r2SCAN+rVV10 predicts that a slab model of the orthorhombic Pca21 HfO2 (100) surface (free-standing, 6 cation layers) (polar axis c, 1×2 cell, bare, doped with 1 Ba for Hf and 1 O vacancy per 51 Å² cell, dopants in the second cation layer) (remark: not checked against measurements; includes a lasting rearrangement of the host; the k-mesh can miss a band edge) has an ionisation energy at the face closer to the dopants of 7.58 eV, an ionisation energy of the far face of 7.67 eV, a χ (dopant-side surface) of 3.27 eV, an E_vac − E_CBM at the far surface of 3.37 eV and a calculated energy band gap (counting any surface states) of 4.30 eV. one-shot HSE06 on r2SCAN+rVV10 orbitals and geometries gives I41/amd TiO2 (anatase) as a freestanding (101) slab 6 cation layers thick (2×1 cell, bare, doped with 1 Zr for Ti per 39 Å² cell, dopants in the outermost cation layer) (remark: not checked against measurements; the k-mesh can miss a band edge) an ionisation energy at the face closer to the dopants of 8.53 eV and an ionisation energy of the far face of 8.39 eV.